Simulation summary

formula; space group; case; functional; remark; nearest-neighbour distance dNN of Sc (neighbour: O), charge +1 [Å]; magnitude of the Sc displacement from its lattice site for defect charge +1 [Å]
YAG (Y3Al5O12); Ia-3d; Sc on Al's site, on the 16a site with 6 O neighbours at a mean 1.92 Å; r2SCAN; this charge state isn't settled; 2.05; 0.04